Task: estimate the optB86b-vdW result for In2AlPSb2 in P3m1 (remark: doubtful: it includes the strain energy of another functional's geometry).
Answer: E_f -0.1 eV/atom

Task: estimate the LDA result for Mo2PtAg in Pmm2.
Answer: E_f 0.1 eV/atom

Task: estimate the LDA result for BaAgBiTe3 in P21/m (remark: doubtful: it includes the strain energy of another functional's geometry).
Answer: E_f -0.7 eV/atom

Q: What does r²SCAN give for SrRuSi3 in I4mm?
A: The E_f is -0.5 eV/atom.

Q: What does LDA give for Ir7Ga in Fm-3m (remark: doubtful: it includes the strain energy of another functional's geometry)?
A: The E_f is -0.1 eV/atom.

Task: estimate the PBEsol result for Zr3Ta3SiAs2 in P-62m.
Answer: E_f -0.8 eV/atom

Q: What does SCAN give for ordered Zr0.5Ti0.5MoS4 in Cm (remark: doubtful: it includes the strain energy of another functional's geometry)?
A: The E_f is -1.1 eV/atom.

Task: estimate the r²SCAN result for ScAgSe2 in C2/m.
Answer: E_f -1.3 eV/atom

Task: estimate the LAK result for MoGeSi in P4/mmm.
Answer: E_f -0.2 eV/atom

Task: estimate the rMS-RPBEl result for Sc2PdAg in P4/mmm.
Answer: E_f -0.6 eV/atom

Task: estimate the WC result for half-Heusler NbIrGe in F-43m.
Answer: E_f -0.6 eV/atom

Q: What does HSE06 give for PbGe2Si5 in R3m (remark: doubtful: it includes the strain energy of another functional's geometry)?
A: The E_f is 0.2 eV/atom.

Task: estimate the PBEsol result for Sc5C3N in P63mc.
Answer: E_f -0.7 eV/atom

Q: What does r²SCAN give for YScIn2N4 in P4mm?
A: The E_f is -1.0 eV/atom.

Q: What does vdW-DF-cx give for ordered PbS0.25Se0.5Te0.25 in P2/m (remark: doubtful: it includes the strain energy of another functional's geometry)?
A: The E_f is -0.5 eV/atom.

Task: estimate the MS1 result for ZrNb2Si6 in C222.
Answer: E_f -0.4 eV/atom